Relaxed structures from a DFT study of a Ga dangling bond (backed by three N) near the interface of SiO2 on the polar faces of Al0.25Ga0.75N

They can include metastable forms and reference structures, such as a clean host or a free molecule. Learned potentials proposed many of the starting structures, and made any amorphous part.

A reaction's end (Al20FGa59H7N75O73Si33), relaxed in r2SCAN:
268
Lattice="11.4786 0 0 -0.4415 11.4701 0 0.8757 -0.6175 24.9292" pbc="T T T"
N 2.265 8.835 0.428
N 8.461 7.174 0.489
N 4.588 11.05 0.565
N 9.364 4.15 0.665
N 6.208 4.887 0.727
N 3.263 5.712 0.695
N 0.123 6.44 0.677
N 5.393 7.921 0.663
N 7.186 1.896 0.849
N 0.996 3.387 0.827
N 10.717 9.555 0.826
N 7.745 10.313 0.82
N 1.836 0.406 0.85
N 10.336 1.13 0.915
N 4.094 2.692 0.937
Ga 7.994 5.399 1.239
Ga 1.885 7.023 1.24
Ga 10.257 7.704 1.215
Ga 4.06 9.287 1.193
Ga 6.755 0.077 1.328
Ga 3.705 0.84 1.281
Ga 11.116 4.693 1.313
Ga 7.181 8.508 1.293
Al 1.013 10.057 1.262
Al 0.555 1.651 1.441
Ga 8.971 2.386 1.386
Ga 2.747 3.971 1.404
Al 4.985 6.166 1.357
Al 9.446 10.848 1.411
Ga 5.872 3.163 1.481
N 7.988 5.439 3.226
N 1.931 7.003 3.23
N 10.23 7.711 3.192
N 7.112 8.477 3.239
N 4.063 9.216 3.195
N 1.056 9.975 3.181
N 6.728 0.084 3.278
N 3.681 0.848 3.259
N 0.582 1.641 3.305
N 8.924 2.4 3.33
N 2.764 3.991 3.337
N 11.125 4.682 3.26
N 4.964 6.209 3.259
N 9.396 10.788 3.285
N 5.864 3.199 3.393
Ga 0.122 6.472 3.846
Al 5.377 7.978 3.847
Ga 10.732 9.494 3.834
Ga 1.906 0.322 3.853
Ga 10.274 1.12 3.899
Ga 4.076 2.647 3.923
Ga 0.99 3.435 3.925
Ga 9.347 4.203 3.904
Al 6.272 4.965 3.908
Al 3.22 5.738 3.888
Ga 8.466 7.212 3.866
Al 2.339 8.749 3.854
Ga 7.61 10.268 3.891
Ga 4.526 11.012 3.889
Ga 7.159 1.867 3.953
N 1.884 0.332 5.802
N 10.257 1.109 5.833
N 6.27 4.958 5.806
N 3.185 5.741 5.792
N 0.137 6.439 5.82
N 8.463 7.229 5.817
N 5.359 8.014 5.759
N 2.356 8.723 5.782
N 10.71 9.501 5.783
N 7.557 10.301 5.849
N 7.131 1.832 5.892
N 4.063 2.64 5.862
N 0.95 3.444 5.859
N 9.391 4.207 5.852
N 4.541 10.997 5.853
Ga 0.555 1.623 6.425
Ga 8.921 2.394 6.435
Al 11.131 4.689 6.432
Al 1.879 6.966 6.394
Ga 10.244 7.718 6.412
Al 4.091 9.248 6.432
Ga 1.001 10.011 6.402
Ga 9.363 10.778 6.403
Al 6.696 0.079 6.466
Ga 3.655 0.834 6.455
Ga 5.834 3.176 6.495
Ga 2.741 3.946 6.452
Ga 8.023 5.449 6.5
Ga 4.958 6.234 6.493
Ga 7.121 8.492 6.467
N 11.125 4.662 8.319
N 1.879 6.938 8.294
N 4.124 9.224 8.348
N 9.349 10.77 8.344
N 6.672 0.097 8.362
N 3.611 0.872 8.403
N 0.572 1.585 8.367
N 8.914 2.38 8.358
N 2.773 3.9 8.397
N 10.204 7.73 8.355
N 7.077 8.461 8.43
N 0.99 10.059 8.368
N 5.794 3.21 8.457
N 7.974 5.422 8.455
N 5.005 6.229 8.488
Al 1.881 0.358 8.933
Ga 10.241 1.1 8.926
Ga 0.07 6.456 8.918
Ga 2.333 8.733 8.872
Ga 7.145 1.891 9.014
Al 4.054 2.637 8.998
Ga 0.985 3.397 8.999
Ga 9.359 4.158 9.012
Ga 3.222 5.674 9.04
Ga 10.67 9.502 8.954
Ga 7.559 10.271 8.959
Al 6.263 4.936 9.141
Ga 8.448 7.215 9.084
Al 5.368 7.993 9.133
Ga 4.477 11.034 9.063
N 1.834 0.349 10.822
N 11.58 6.487 10.837
N 2.286 8.692 10.82
N 10.24 1.103 10.864
N 7.218 1.893 10.949
N 4.017 2.641 10.85
N 9.388 4.091 10.931
N 10.675 9.527 10.95
N 7.579 10.283 10.878
N 0.951 3.312 10.95
N 3.152 5.722 11.033
N 8.472 7.218 11.027
N 6.272 4.923 11.107
N 5.306 8.053 11.102
N 4.429 11.001 11.056
Al 1.816 6.954 11.223
Ga 1.003 10.025 11.216
Al 0.504 1.546 11.388
Ga 9.322 10.8 11.387
Ga 6.684 0.119 11.539
Al 8.96 2.357 11.541
Ga 11.157 4.674 11.502
Ga 3.613 0.918 11.632
Ga 5.783 3.07 11.594
Ga 2.716 3.87 11.681
Ga 8.121 5.394 11.695
Ga 10.255 7.713 11.71
Ga 7.159 8.526 11.664
Al 3.905 9.266 11.701
Ga 4.936 6.218 11.812
O 11.746 1.032 13.148
O 5.357 2.144 13.129
O 9.352 2.149 13.234
H 2.731 3.825 13.204
O 11.44 5.167 13.226
H 10.507 7.883 13.21
O 2.978 9.241 13.22
O 7.013 -0.053 13.287
F 2.841 0.818 13.288
O 8.763 5.3 13.393
O 7.582 8.922 13.411
H 1.137 0.921 13.608
O 4.985 6.222 13.645
O 9.131 11.054 13.802
Si 10.242 1.091 14.008
Si 7.534 10.396 14.04
Si 10.161 5.262 14.196
Si 5.415 2.377 14.718
Si 3.185 9.251 14.839
O 6.543 3.551 14.921
O 4.369 10.32 15.01
Si 4.327 6.361 15.114
O 3.927 2.771 15.22
O 10.298 4 15.207
O 10.219 6.555 15.208
O 3.124 5.263 15.275
O 3.612 7.785 15.299
O 10.771 1.473 15.47
O 6.979 10.445 15.563
O 5.888 1.144 15.651
O 1.317 3.223 15.653
Si 2.844 3.774 15.845
O 1.896 9.586 15.792
Si 5.486 11.028 15.919
Si 11.231 2.978 16.003
O 7.972 5.529 16.049
Si 7.329 4.03 16.24
O 5.359 6.321 16.393
Si 9.119 6.662 16.377
O 8.735 8.246 16.576
O 10.959 9.714 16.699
O 8.376 2.923 16.793
Si 1.027 9.439 17.162
O 3.088 3.82 17.423
O 6.223 4.131 17.431
Si 9.526 9.399 17.413
O 5.076 10.66 17.431
O 10.845 3.045 17.582
O 8.622 10.723 17.706
Si 5.808 5.649 17.813
O 9.681 6.223 17.834
O 1.122 7.99 17.939
Si 9.304 2.927 18.134
O 1.512 10.585 18.229
O 7.114 6.243 18.62
Si 3.236 4.652 18.778
O 4.544 5.617 18.809
O 9.944 8.905 18.904
Si 5.49 -0.362 18.979
O 9.14 1.561 18.96
O 1.952 5.615 18.951
Si 8.642 5.763 18.997
Si 8.573 0.057 19.054
O 8.834 4.15 19.101
O 4.549 0.953 19.155
O 6.997 0.096 19.295
Si 1.488 7.125 19.285
Si 1.75 -0.33 19.75
O 4.565 9.802 19.836
O 2.131 1.228 19.947
O 3.423 3.482 19.86
O 2.722 7.885 19.997
Si 3.612 1.9 20.099
Si 10.046 9.835 20.235
O 11.259 10.891 20.181
O 11.727 6.901 20.335
O 8.727 10.747 20.349
O 9.076 6.469 20.376
Si 3.359 9.178 20.729
O 2.229 10.333 20.806
Si 10.343 7.133 21.131
O 10.201 8.726 21.38
O 4.323 1.918 21.545
O 5.777 -0.247 22.08
O 3.668 8.712 22.265
Si 5.234 1.159 22.61
O 10.206 6.478 22.649
O 6.166 8.626 23.132
O 5.336 4.18 23.212
O 1.567 7.301 23.2
O 11.485 4.23 23.272
O 2.735 4.702 23.316
O 6.431 1.931 23.391
O 10.157 1.902 23.366
O 8.768 4.107 23.351
O 7.411 6.252 23.377
O 1.525 0.881 23.477
O 4.677 6.602 23.509
O 8.738 8.328 23.533
Si 2.683 8.388 23.533
Ga 5.996 10.358 23.51
O 8.179 -0.565 23.55
Ga 1.165 5.567 23.649
O 10.316 10.352 23.615
O 4.111 0.626 23.738
Ga 7.006 3.719 23.711
Si 8.967 6.746 23.676
O 1.954 9.856 23.655
Si 10.187 3.449 23.775
Si 4.187 5.072 23.819
Si 6.148 7.225 23.811
Ga 11.258 0.595 23.863
Si 2.683 -0.064 24.018
Si 8.841 9.854 23.979
H 1.899 2.757 24.73
H 11.539 9.032 24.734
H 8.02 1.253 24.752
H 5.07 2.127 24.855

A reaction's end (Al20FGa59H7N75O73Si33), relaxed in r2SCAN:
268
Lattice="11.4786 0 0 -0.4415 11.4701 0 0.8757 -0.6175 24.9292" pbc="T T T"
N 2.302 8.839 0.441
N 8.496 7.181 0.486
N 4.632 11.063 0.57
N 9.407 4.157 0.672
N 6.247 4.896 0.74
N 3.305 5.719 0.708
N 0.165 6.445 0.695
N 5.428 7.936 0.673
N 1.041 3.394 0.839
N 10.754 9.561 0.837
N 7.788 10.331 0.829
N 1.879 0.412 0.871
N 10.379 1.135 0.919
N 7.229 1.906 0.857
N 4.14 2.699 0.945
Ga 8.037 5.408 1.247
Ga 10.296 7.71 1.225
Ga 4.101 9.303 1.205
Ga 6.796 0.087 1.341
Ga 3.753 0.848 1.292
Ga 11.159 4.698 1.327
Ga 1.927 7.03 1.258
Ga 7.223 8.522 1.299
Al 1.053 10.062 1.275
Ga 9.016 2.393 1.397
Ga 2.795 3.976 1.416
Al 5.028 6.178 1.369
Al 9.488 10.856 1.426
Al 0.597 1.658 1.453
Ga 5.917 3.172 1.496
N 8.043 5.448 3.235
N 1.985 7.007 3.245
N 10.281 7.717 3.202
N 7.17 8.487 3.248
N 4.121 9.226 3.209
N 1.111 9.976 3.189
N 6.786 0.088 3.291
N 3.742 0.854 3.269
N 0.635 1.646 3.313
N 8.979 2.405 3.34
N 11.178 4.687 3.272
N 5.02 6.219 3.273
N 9.451 10.795 3.296
N 5.92 3.205 3.409
N 2.821 3.996 3.35
Ga 10.786 9.499 3.846
Ga 1.965 0.326 3.852
Ga 10.33 1.123 3.916
Ga 4.133 2.651 3.94
Ga 1.044 3.439 3.933
Ga 9.4 4.209 3.915
Al 6.331 4.973 3.919
Al 3.277 5.744 3.901
Ga 0.173 6.479 3.859
Ga 8.52 7.222 3.885
Al 5.438 7.99 3.861
Al 2.398 8.755 3.865
Ga 7.67 10.276 3.913
Ga 4.587 11.02 3.909
Ga 7.217 1.869 3.966
N 1.96 0.331 5.792
N 10.328 1.111 5.847
N 6.342 4.965 5.818
N 3.254 5.745 5.809
N 0.2 6.442 5.833
N 8.527 7.241 5.84
N 5.437 8.025 5.776
N 2.431 8.725 5.789
N 10.778 9.505 5.79
N 7.2 1.829 5.904
N 4.13 2.643 5.884
N 1.014 3.447 5.864
N 9.453 4.212 5.861
N 7.635 10.31 5.87
N 4.62 11.004 5.875
Ga 0.637 1.615 6.426
Ga 8.99 2.395 6.447
Al 11.193 4.688 6.439
Al 1.942 6.973 6.397
Ga 10.312 7.732 6.434
Al 4.165 9.255 6.446
Ga 1.071 10.016 6.405
Ga 9.443 10.781 6.443
Al 6.78 0.079 6.501
Ga 3.718 0.828 6.468
Ga 5.914 3.178 6.496
Ga 2.799 3.947 6.456
Ga 8.095 5.459 6.519
Ga 5.035 6.247 6.493
Ga 7.196 8.513 6.507
N 11.19 4.646 8.326
N 1.946 6.94 8.3
N 1.084 10.057 8.346
N 6.779 0.092 8.406
N 3.692 0.866 8.42
N 0.687 1.566 8.351
N 8.987 2.381 8.362
N 2.834 3.902 8.414
N 10.285 7.741 8.375
N 4.211 9.233 8.362
N 9.464 10.773 8.379
N 5.884 3.212 8.459
N 8.052 5.436 8.478
N 5.091 6.248 8.497
N 7.164 8.495 8.48
Ga 10.359 1.125 8.942
Al 4.145 2.635 8.941
Ga 0.127 6.444 8.915
Ga 2.406 8.751 8.868
Al 1.959 0.324 8.989
Ga 7.236 1.888 9.048
Ga 1.02 3.352 9.005
Ga 9.425 4.147 9.029
Ga 3.305 5.694 8.982
Ga 10.802 9.508 9.011
Al 6.341 4.939 9.143
Ga 8.529 7.237 9.112
Ga 7.699 10.294 9.057
Ga 4.574 11.044 9.075
Al 5.454 8.016 9.158
N 10.415 1.202 10.816
N 4.108 2.674 10.803
N 0.17 6.461 10.841
N 2.408 8.641 10.787
N 1.969 0.255 10.868
N 7.294 1.894 10.998
N 1.005 3.281 10.976
N 9.449 4.081 10.951
N 3.238 5.713 11.018
N 10.859 9.504 10.975
N 7.793 10.331 10.998
N 6.335 4.918 11.11
Al 1.888 6.938 11.133
N 8.544 7.239 11.057
N 4.527 11.037 11.079
N 5.381 8.085 11.151
Ga 2.758 3.88 11.336
Ga 11.214 4.656 11.504
Ga 1.183 9.963 11.507
Ga 9.633 10.906 11.456
Ga 6.821 0.106 11.614
Ga 3.67 0.969 11.587
Al 9.083 2.318 11.572
Ga 5.865 3.057 11.606
Al 3.949 9.316 11.643
Al 0.694 1.423 11.711
Ga 8.189 5.4 11.671
Ga 10.346 7.732 11.711
Ga 7.271 8.576 11.743
Ga 5.032 6.232 11.811
F 2.149 1.731 12.877
O 11.318 0.256 12.98
O 5.153 2.066 13.079
O 2.584 9.61 13.057
H 2.718 4.396 13.225
O 11.474 5.118 13.245
H 10.574 7.855 13.224
O 9.316 1.916 13.254
H 2.75 3.632 13.28
O 6.905 -0.105 13.384
O 8.774 5.279 13.375
O 7.426 8.874 13.54
O 4.948 6.025 13.639
Si 10.178 0.813 14.062
Si 10.166 5.23 14.179
Si 7.343 10.33 14.242
O 8.854 10.965 14.44
Si 5.287 2.388 14.669
Si 2.934 9.372 14.673
O 6.476 3.512 14.761
O 3.561 7.896 14.755
O 4.037 10.513 14.854
Si 4.236 6.449 15.027
O 3.818 2.923 15.111
O 10.209 3.95 15.162
O 10.204 6.524 15.188
O 10.93 1.447 15.346
O 3.009 5.396 15.33
O 5.678 1.182 15.668
O 1.247 3.365 15.682
O 6.55 10.295 15.67
O 1.782 9.486 15.791
Si 11.179 2.943 15.939
Si 2.767 3.879 15.876
O 7.85 5.591 15.912
Si 5.141 11.054 15.901
Si 7.215 4.088 16.083
Si 9.036 6.674 16.282
O 5.166 6.563 16.381
O 8.657 8.258 16.458
O 8.222 2.985 16.698
O 10.893 9.701 16.656
O 6.032 4.252 17.189
Si 0.929 9.419 17.173
Si 9.437 9.409 17.306
O 3.078 3.816 17.434
O 4.569 10.688 17.362
O 10.706 2.981 17.504
O 8.555 10.749 17.553
Si 5.677 5.741 17.717
O 9.558 6.224 17.751
O 1.044 7.975 17.943
Si 9.156 2.932 18.03
O 1.415 10.575 18.23
O 7.008 6.262 18.526
O 8.911 1.569 18.843
Si 3.171 4.652 18.796
O 4.471 5.626 18.782
O 9.805 8.912 18.813
Si 5.278 -0.373 18.901
Si 8.423 0.038 18.887
O 1.868 5.595 18.945
Si 8.529 5.768 18.919
O 6.838 -0.03 19.008
O 8.706 4.154 19.012
O 4.465 1.001 19.19
Si 1.403 7.106 19.285
Si 1.628 -0.353 19.76
O 4.415 9.82 19.822
O 3.318 3.486 19.891
O 2.049 1.194 20.001
O 2.647 7.839 20.007
Si 9.887 9.844 20.145
O 11.117 10.889 20.133
Si 3.516 1.905 20.151
O 8.565 10.759 20.207
O 8.975 6.451 20.305
O 11.624 6.92 20.308
Si 3.246 9.154 20.728
O 2.066 10.261 20.815
Si 10.221 7.14 21.074
O 10.018 8.734 21.295
O 4.257 1.923 21.584
O 5.806 -0.217 22.057
O 3.64 8.713 22.248
Si 5.235 1.172 22.606
O 10.141 6.488 22.588
O 6.157 8.647 23.138
O 5.37 4.214 23.208
O 1.573 7.309 23.224
O 11.492 4.275 23.269
O 2.766 4.705 23.333
O 10.21 1.916 23.367
O 6.431 1.952 23.382
O 8.79 4.106 23.366
O 7.412 6.264 23.385
O 8.213 -0.552 23.547
O 1.567 0.884 23.491
O 4.683 6.625 23.527
Ga 6.025 10.388 23.497
O 8.737 8.34 23.561
Si 2.702 8.386 23.552
O 10.348 10.355 23.603
Ga 7.028 3.73 23.722
Ga 1.199 5.572 23.669
Si 8.967 6.756 23.678
O 1.978 9.856 23.687
O 4.153 0.604 23.755
Si 10.218 3.462 23.783
Si 4.216 5.086 23.833
Si 6.159 7.247 23.823
Ga 11.296 0.597 23.868
Si 2.718 -0.065 24.042
Si 8.873 9.868 23.987
H 1.947 2.763 24.742
H 11.578 9.037 24.745
H 8.065 1.262 24.761
H 5.124 2.13 24.862

A reaction's end (Al20FGa59H7N75O73Si33), relaxed in r2SCAN:
268
Lattice="11.4786 0 0 -0.4415 11.4701 0 0.8757 -0.6175 24.9292" pbc="T T T"
N 2.284 8.829 0.43
N 8.48 7.167 0.489
N 4.608 11.05 0.572
N 9.387 4.145 0.671
N 6.229 4.881 0.734
N 3.282 5.705 0.704
N 0.144 6.434 0.687
N 5.41 7.92 0.67
N 1.019 3.381 0.834
N 10.739 9.552 0.83
N 7.769 10.313 0.83
N 1.861 0.403 0.853
N 10.359 1.123 0.92
N 7.21 1.891 0.857
N 4.119 2.685 0.943
Ga 8.017 5.394 1.247
Ga 10.279 7.701 1.223
Ga 4.08 9.286 1.201
Ga 6.776 0.072 1.339
Ga 3.728 0.836 1.296
Ga 11.139 4.687 1.324
Ga 1.906 7.019 1.25
Ga 7.204 8.504 1.3
Al 1.036 10.054 1.268
Al 0.579 1.645 1.449
Ga 8.997 2.381 1.396
Ga 2.77 3.963 1.413
Al 5.006 6.162 1.362
Al 9.47 10.843 1.424
Ga 5.896 3.158 1.489
N 8.019 5.436 3.234
N 1.957 7 3.237
N 10.259 7.709 3.199
N 7.144 8.473 3.246
N 4.092 9.214 3.203
N 1.085 9.972 3.185
N 6.758 0.077 3.289
N 3.71 0.842 3.271
N 0.612 1.633 3.312
N 8.958 2.394 3.339
N 2.792 3.985 3.345
N 11.154 4.677 3.269
N 4.992 6.206 3.262
N 9.429 10.783 3.296
N 5.893 3.194 3.401
Ga 10.766 9.489 3.85
Ga 1.934 0.315 3.866
Ga 10.308 1.112 3.917
Ga 4.105 2.642 3.933
Ga 1.016 3.426 3.937
Ga 9.378 4.198 3.915
Al 6.303 4.964 3.911
Al 3.248 5.735 3.891
Ga 0.148 6.469 3.858
Ga 8.5 7.21 3.882
Al 5.407 7.976 3.852
Al 2.367 8.748 3.862
Ga 7.645 10.262 3.903
Ga 4.556 11.008 3.904
Ga 7.193 1.862 3.957
N 1.921 0.325 5.814
N 6.307 4.96 5.807
N 3.218 5.741 5.791
N 0.167 6.436 5.83
N 8.506 7.232 5.836
N 5.397 8.013 5.763
N 2.388 8.725 5.784
N 10.757 9.497 5.798
N 10.3 1.099 5.852
N 7.174 1.826 5.894
N 4.097 2.636 5.874
N 0.979 3.434 5.869
N 9.427 4.202 5.864
N 7.605 10.297 5.86
N 4.581 10.994 5.872
Ga 8.964 2.385 6.445
Ga 2.767 3.95 6.449
Al 11.168 4.686 6.447
Al 1.911 6.968 6.396
Ga 10.289 7.724 6.446
Al 4.121 9.238 6.437
Ga 1.042 10.009 6.438
Ga 9.414 10.766 6.433
Al 6.748 0.074 6.47
Ga 3.684 0.828 6.467
Ga 0.598 1.611 6.454
Ga 5.878 3.174 6.48
Ga 8.06 5.449 6.504
Ga 4.99 6.234 6.495
Ga 7.156 8.493 6.481
N 11.168 4.654 8.336
N 1.912 6.942 8.28
N 4.157 9.21 8.349
N 6.743 0.092 8.367
N 3.653 0.869 8.43
N 0.628 1.562 8.4
N 8.96 2.372 8.367
N 5.845 3.211 8.438
N 2.797 3.906 8.386
N 10.262 7.746 8.395
N 7.115 8.466 8.447
N 1.047 10.064 8.402
N 9.418 10.753 8.371
N 8.014 5.425 8.46
N 5.039 6.231 8.485
Al 4.099 2.664 8.94
Ga 0.131 6.457 8.945
Ga 2.36 8.715 8.923
Al 1.928 0.339 9.006
Ga 10.289 1.086 8.96
Ga 7.189 1.893 9.015
Ga 1.023 3.374 9.014
Ga 9.396 4.152 9.001
Ga 3.239 5.69 9.044
Ga 10.755 9.514 9.046
Ga 7.638 10.265 8.989
Ga 4.546 11.012 9.005
Al 6.293 4.938 9.125
Ga 8.494 7.224 9.084
Al 5.402 7.99 9.139
N 4.072 2.693 10.793
N 2.343 8.656 10.836
N 10.283 1.1 10.868
N 9.414 4.09 10.933
N 0.146 6.463 10.857
N 7.67 10.276 10.908
N 1.946 0.35 10.956
N 7.248 1.901 10.961
N 0.978 3.292 10.978
N 3.188 5.705 10.99
N 8.502 7.225 11.026
N 4.517 10.996 11.002
N 6.296 4.915 11.09
N 5.329 8.062 11.129
N 10.793 9.549 11.053
Ga 3.747 0.942 11.395
Ga 11.182 4.666 11.411
Al 1.863 6.942 11.443
Ga 6.771 0.104 11.512
Al 0.533 1.516 11.539
Ga 1.151 9.999 11.501
Ga 9.41 10.81 11.518
Al 9.007 2.344 11.555
Ga 5.818 3.069 11.596
Ga 2.751 3.893 11.644
Ga 8.128 5.401 11.638
Ga 10.301 7.715 11.701
Ga 7.19 8.528 11.678
Al 3.918 9.301 11.663
Ga 4.94 6.202 11.79
O 5.192 2.084 13.089
F 1.678 6.91 13.137
O 2.77 9.654 13.122
O 11.726 0.944 13.163
O 9.336 2.14 13.25
H 2.739 3.793 13.171
H 10.436 7.792 13.224
O 6.948 -0.059 13.281
O 11.359 5.138 13.297
O 8.698 5.25 13.363
H 0.596 5.818 13.433
O 7.522 8.915 13.445
O 4.983 6.08 13.625
O 9.091 11.038 13.736
Si 10.316 1.072 13.952
Si 7.499 10.411 14.031
Si 9.993 5.236 14.268
Si 5.301 2.368 14.684
Si 3.072 9.349 14.732
O 6.449 3.532 14.847
O 3.559 7.844 14.924
Si 4.238 6.39 15.022
O 4.314 10.341 14.952
O 3.809 2.783 15.169
O 10.191 3.972 15.217
O 10.126 6.55 15.216
O 3.035 5.303 15.281
O 10.688 1.456 15.482
O 5.773 1.157 15.642
O 6.928 10.485 15.554
O 1.21 3.287 15.663
Si 2.751 3.804 15.833
O 1.86 9.579 15.794
Si 5.421 11.036 15.888
Si 11.138 2.94 16.009
O 7.862 5.563 15.976
Si 7.206 4.058 16.174
O 5.203 6.463 16.366
Si 9.002 6.691 16.37
O 8.66 8.277 16.559
O 10.914 9.702 16.677
O 8.239 2.973 16.781
Si 0.976 9.432 17.156
O 6.061 4.21 17.314
O 3.024 3.813 17.406
Si 9.478 9.421 17.393
O 4.987 10.642 17.387
O 10.723 3.057 17.58
Si 5.679 5.723 17.749
O 8.589 10.751 17.681
O 9.559 6.222 17.813
O 1.074 7.973 17.912
Si 9.176 2.954 18.116
O 1.458 10.57 18.232
O 7.004 6.274 18.562
Si 3.164 4.642 18.765
O 4.444 5.645 18.776
Si 5.418 -0.391 18.94
O 9.006 1.589 18.939
O 1.866 5.587 18.949
O 9.889 8.921 18.883
Si 8.505 0.063 19.028
Si 8.518 5.782 18.983
O 4.495 0.937 19.122
O 8.698 4.17 19.091
O 6.929 0.042 19.254
Si 1.416 7.107 19.268
Si 1.706 -0.343 19.758
O 3.387 3.469 19.839
O 4.493 9.777 19.801
O 2.102 1.211 19.962
O 2.649 7.861 19.987
Si 3.584 1.887 20.089
Si 9.987 9.848 20.221
O 11.211 10.891 20.182
O 11.635 6.904 20.293
O 8.677 10.772 20.324
O 8.972 6.495 20.351
Si 3.304 9.148 20.715
O 2.176 10.304 20.808
Si 10.258 7.136 21.102
O 10.119 8.729 21.358
O 4.336 1.907 21.514
O 5.777 -0.259 22.077
O 3.653 8.677 22.238
Si 5.243 1.156 22.595
O 10.16 6.468 22.61
O 6.155 8.626 23.14
O 5.347 4.172 23.221
O 1.562 7.301 23.213
O 11.486 4.247 23.271
O 2.749 4.696 23.324
O 6.446 1.925 23.37
O 10.182 1.901 23.368
O 8.779 4.098 23.36
O 7.408 6.246 23.383
O 1.539 0.872 23.48
O 4.683 6.596 23.518
Si 2.695 8.377 23.534
Ga 6.008 10.362 23.514
O 8.194 -0.571 23.554
O 8.734 8.322 23.552
O 10.329 10.344 23.61
O 4.121 0.643 23.73
Ga 7.018 3.709 23.717
Ga 1.181 5.563 23.662
Si 8.963 6.738 23.679
O 1.987 9.855 23.655
Si 10.203 3.447 23.782
Si 4.2 5.065 23.83
Si 6.152 7.225 23.821
Ga 11.274 0.586 23.869
Si 2.705 -0.064 24.021
Si 8.856 9.85 23.988
H 1.922 2.751 24.738
H 11.559 9.027 24.738
H 8.048 1.246 24.76
H 5.089 2.113 24.859
